Calculated properties

gaseous CH2Br2 by PBE0-D3(BJ) -> central-atom-to-ligand C-H distance 1.083 Å, central-atom-to-ligand C-Br distance 1.920 Å, intrinsic atomic orbital charge on the central C -0.43 e, q(C) of the central atom from Bader analysis -0.01 e
gas-phase reaction Zr(NEt2)4 → Zr(NEt2)3 + NEt2 by r²SCAN-D4//PBE0-D3(BJ) (remark: not checked against measurements) -> enthalpy of bond dissociation at 298 K 336.9 kJ mol⁻¹
Cl-terminated Si(100)-(2×1), one Cl per dimer atom, etch step (*Si)2GeCl2 + HCl(g) → (*Si)GeCl3 + *SiH (HCl breaking the Ge-Si back bond; once the site has reacted with 1 Cl2; Ge in place of the reacting Si atom), 1.18 nm^2 surface supercell by HSE06-D3(BJ)//r²SCAN+rVV10 with a ωB97M-V cluster correction (remark: r2SCAN+rVV10 missed its lab check on barriers; a lower path may exist; includes the strain of a crowded layer) -> activation energy from the adsorbed state 1.99 eV, transition-state energy relative to the separated reactants 1.74 eV, reverse activation energy 2.50 eV
180° domain wall on the (10-10) plane in wurtzite CuI, IDB* zigzag inversion domain boundary, -3% biaxial strain perpendicular to the c axis by HSE06 on r²SCAN+rVV10 geometries (remark: not checked against measurements; small changes of the gap are unreliable) -> calculated band gap (of a single domain, on the supercell's k-mesh) 2.61 eV, calculated band gap (with the walls, on the supercell's k-mesh) 2.54 eV, valence band maximum relative to that of a single domain -0.06 eV, conduction band edge energy referenced to the single-domain conduction band edge -0.13 eV
amorphous InGaZnO4 cooled from the melt at 270 K/ps, In atom (bonded to 6 O; 2.67 Å from the defect) at interstitial H (charge -1; as a hydroxyl; nearest metals Zn at 2.6 Å, In at 2.7 Å, In at 2.7 Å, In at 2.7 Å and In at 2.9 Å) by r²SCAN (remark: such values missed their lab check, which had only other elements; a learned potential made the glass; it may ionize in a larger cell; metals trap two of the electrons, and in HSE06 such forms are almost never as stable as charge +1) -> ¹¹⁵In NMR quadrupolar coupling parameter C_Q 272 MHz, quadrupole asymmetry parameter η 0.27
ZrN (Fm-3m, cubic), unsupported (100) film with a thickness of 0.69 nm, made, 3 monolayers by r²SCAN (remark: this method missed its lab check on elements' work functions) -> Φ 2.10 eV
cubic Sc2O3, Sn substitutional on Sc, at the 8a Wyckoff position with 6 O nearest neighbours, average distance 2.12 Å by G0W0 from r²SCAN + r²SCAN relaxation energies (remark: the host's gap may be too narrow; not converged with the cell's size; not checked against measurements) -> transition level (+1/-1) above Ev 4.71 eV
perovskite-type SrTiO3/CaTiO3 superlattice with (111) interfaces, alternating 1 and 1 cation planes, zero stress by r²SCAN+rVV10 (remark: not checked against measurements) -> formation energy relative to 0.5 perovskite SrTiO3 + 0.5 perovskite CaTiO3 73.2 meV per formula unit
clean TiN(100), reaction MoO2Cl2 → MoO2Cl2* (between the inhibitors) at a full inhibitor layer of acetylacetone (enol) (bound by Hacac → C5H7O2* + ½ H2; 3.4 per nm²), less one molecule per cell,, simulation cell cross-section 1.78 nm² by rev-vdW-DF2//r²SCAN+rVV10 (remark: not checked against measurements; the top may be a constrained point on the way into the layer) -> transition-state energy relative to the separated reactants -0.62 eV
amorphous mixed oxide of indium, gallium and zinc in the atomic proportions 1:1:2, In atom (neighbours O at 2.06, 2.10, 2.28 and 2.33 Å; H at 1.72 Å; nearest metal Zn at 3.06 Å; 1.72 Å from the defect) at an O vacancy holding two H (charge +2; as one H on metal and a hydroxyl; the missing O was bonded to 2 In and 2 Zn; nearest metals In at 2.0 Å, Zn at 2.5 Å, In at 2.8 Å, Zn at 3.1 Å and Zn at 3.5 Å) by r²SCAN (remark: such values missed their lab check, which had only other elements; a learned potential made the glass; the sign means little, as η is near 1) -> ¹¹⁵In NMR quadrupolar coupling parameter C_Q -359 MHz, quadrupole asymmetry parameter η 0.93
gas-phase reaction SiCl3(CH2CH2CH3) + SiF(OH)(OSiH3)2 → SiCl2(CH2CH2CH3)(OSiF(OSiH3)2) + HCl, second reactant: a molecular model of a silanol beside a fluoride; surface modeled: silica by r²SCAN-D4//ωB97X-D3(BJ) (remark: not checked against measurements; part of the path wasn't followed, so the barrier may be higher) -> ΔH‡(298 K) relative to separated reactants on the singlet surface 53.2 kJ mol⁻¹
reaction Ir(CH2CHCHCH2)(Cp)* + O* → Ir(CH2CHCCH2)(Cp)* + OH* on Ir(211) by rev-vdW-DF2 (remark: this method missed its lab check; the barrier may be far too high, as the path may not begin at the reactant's lowest pose) -> transition-state energy relative to the separately adsorbed reactants 2.32 eV
Mo (Im-3m), free-standing 1.34 nm thick (110) film, 6 atomic layers by r²SCAN -> geometry-optimised interlayer separation (layers 1 and 2 from the top) 2.123 Å, geometry-optimised interlayer separation (layers 2 and 3 from the top) 2.245 Å, geometry-optimised interlayer separation (layers 3 and 4 from the top) 2.238 Å
isolated system of one neutral sodium atom and one neutral tungsten atom, classical trajectories on the repulsive branch of the lowest potential curve found, at the stated c.m. energy by scalar-relativistic CCSD(T) (remark: not checked against measurements; less sure, as one determinant describes the pair poorly) -> transport cross section at 100 eV 3.63 Å², transport cross section at 300 eV 2.10 Å², transport cross section at 1000 eV 1.09 Å², transport cross section at 3000 eV 0.546 Å²
the gas-phase dissociation IrOCl2⁻ → IrOCl⁻ + Cl by ωB97M-V//ωB97X-D3(BJ) (remark: not checked against measurements; a ground state's spin is unsure) -> ΔE_diss(0 K) 3.18 eV
hydroxylated monoclinic HfO2(-111), with 2.3 terminal OH and 2.3 bridging OH per nm², etch step *Hf + *OH + HF(g) → *Hf-F + H2O(g) (HF turning OH into H2O), 1.31 nm² cell by rev-vdW-DF2//r²SCAN+rVV10 (remark: not checked against measurements; a barrierless path may exist; a higher saddle may lie on the way; a lower path may exist; the saddle covers only a later part of the step) -> reaction barrier with respect to the path's starting point 0.09 eV, transition-state energy relative to the separated reactants -1.32 eV
clean RuAl(110), Cl atom (in Cl3MoO; bonded to Mo, and to Al and Ru of the surface) of reacted MoOCl4 (split into Cl3MoO (on Al and Ru) and Cl (on Al and Ru)), surface concentration Γ = 1.00 nm⁻² by RPBE ΔSCF on r²SCAN+rVV10 geometries (remark: its lab check passed, but had no case like this; other products may be lower) -> Cl 2p3/2 binding energy (referenced to the Fermi level, calibrated to one measured line) 198.58 eV
gaseous GaMe2(SiH3), name: dimethyl(silyl)gallium by ωB97M-V//ωB97X-D3(BJ) (remark: not checked against measurements) -> vertical IE 9.11 eV, adiabatic ionization potential 8.23 eV, EA_adiab 0.35 eV, vertical detachment energy of the anion 1.06 eV
gaseous Si(SiCl3), name: (trichlorosilyl)silicon by binary-encounter-Bethe (BEB) theory on Hartree-Fock orbitals with an ωB97M-V threshold (remark: not checked against measurements) -> total electron-impact ionization cross section Q_ion(50 eV) 15.1 Å², total electron-impact ionization cross section Q_ion(70 eV) 15.4 Å², total electron-impact ionization cross section Q_ion(100 eV) 14.5 Å², total electron-impact ionization cross section Q_ion(200 eV) 10.9 Å², total electron-impact ionization cross section Q_ion(500 eV) 6.15 Å², total electron-impact ionization cross section Q_ion(1000 eV) 3.66 Å²
amorphous ternary oxide containing indium and zinc in a mole ratio of 1 to 3, Zn atom (bonded to 4 O; 3.95 Å from the defect) at an O vacancy holding one H (charge +1; as H on metal; the missing O was bonded to 4 Zn; nearest metals Zn at 1.7 Å, Zn at 2.0 Å, Zn at 2.4 Å, Zn at 2.6 Å and Zn at 3.4 Å) by HSE06 on r²SCAN geometries (remark: such values missed their lab check; a learned potential made the glass; includes a lasting rearrangement of the glass) -> ⁶⁷Zn quadrupolar coupling constant C_Q -24.6 MHz
gas-phase dissociative electron attachment e⁻ + Et2S2 → CH3CHSSCH2CH3⁻ + H, parent molecule: diethyl disulfide by ωB97M-V//ωB97X-D3(BJ) (remark: not checked against measurements) -> thermodynamic threshold (T = 0 K) 2.49 eV
amorphous Al2O3 surface with an OH density of 7.2 nm⁻², reaction C2H3O2* + H* → AcOH at a full inhibitor layer of acetic acid (bound by AcOH + OH* → C2H3O2* + H2O; 5.4 per nm²), simulation cell cross-section 1.11 nm² by transition-state theory on ωB97M-V//r²SCAN+rVV10 (remark: r2SCAN+rVV10 missed its lab check on layers' densities and losses; an unconfirmed saddle; one patch of a glass that a learned potential made; the slab has a lower form; with estimated vibrations) -> Arrhenius activation energy of the forward reaction at 250 °C 1.83 eV, log10 k_fwd (k_fwd in s⁻¹) at 250 °C -4.1, log10(k_−1/s⁻¹) for the reverse step at 250 °C 9.0
borosilicate glass with four B for every 15 Si, containing one interstitial Co atom, Fermi level in the centre of the gap by r²SCAN+rVV10 on r²SCAN geometries (remark: not checked against measurements; the glass is a bond-switching model) -> charge state with the lowest formation energy 1 e
clean molybdenum (110) versus OH-terminated amorphous SiO2 (4.1 OH/nm²), initial uptake of MoCl5 after the inhibitor aniline (100 Pa; a full layer wherever it stays), p_precursor = 10 Pa by transition-state theory on r²SCAN+rVV10 (no better than guessing on published processes) (remark: this method missed its lab check on sticking probabilities; first steps on ideal surfaces, not a film's selectivity; one patch of a glass that a learned potential made; the slab has a lower form; this approach missed its lab check on selectivity; uptake on SiO2 may be too low) -> decadic logarithm of the uptake rate ratio r(Mo(110))/r(SiO2) at 250 °C 1.0